Bi2PdHfSe6 (#123) by r²SCAN+rVV10 -> theoretical bandgap 0.0 eV
PrH3 (#12) by r2SCAN -> volumetric mass density 5.70 g/cm³, signed distance to the hull of all other phases (positive above) 33 meV/atom; vs measured: PrH3 (Fm-3m): density 5.813 g/cm³ (X-ray)